First-principles data

ZrRhAs (space group P-62m); DFT-r2SCAN; lowest optical-branch frequency at the BZ center (negative for an imaginary mode) 49.85 cm-1
KLiZnTe2 (space group C2/m); DFT-PBEsol; lowest optical-branch frequency at the BZ center (negative for an imaginary mode) 28.54 cm-1
CdAt2 (space group R-3m, #166); PET-MAD-S 1.6+D3(BJ) (machine-learned potential); lowest optical-branch frequency at the BZ center (negative for an imaginary mode) 18.40 cm-1
In4GaAs5 (space group I-4); DFT-PBEsol; lowest optical-branch frequency at the BZ center (negative for an imaginary mode) 60.12 cm-1
GaAl2As2Sb (space group Imm2); PET-OMat-S (machine-learned potential); lowest optical-branch frequency at the BZ center (negative for an imaginary mode) 68.78 cm-1
NiNbO4 (space group I4_1md, #109); MACE-MPA-0 (machine-learned potential); lowest optical-branch frequency at the BZ center (negative for an imaginary mode) -78.74 cm-1
Ti2PtSi2 (space group P4/mbm); DFT-PBEsol; lowest optical-branch frequency at the BZ center (negative for an imaginary mode) 83.45 cm-1
AlTiSiN (space group P6_3mc, #186); DFT-PBEsol; lowest optical-branch frequency at the BZ center (negative for an imaginary mode) -25.50 cm-1
BaCa2Br6 (space group P-31m, #162); PET-OMat-S (machine-learned potential); lowest optical-branch frequency at the BZ center (negative for an imaginary mode) 22.86 cm-1
Ni2Ag2In5Bi (space group P3m1, #156); SevenNet-0 (machine-learned potential); lowest optical-branch frequency at the BZ center (negative for an imaginary mode) 25.24 cm-1
Pt4Cu (space group I4/m); MEAM (force field); lowest optical-branch frequency at the BZ center (negative for an imaginary mode) 101.0 cm-1
RuRh2Co (space group P4/mmm, #123); MACE-MPA-0 (machine-learned potential); lowest optical-branch frequency at the BZ center (negative for an imaginary mode) 131.0 cm-1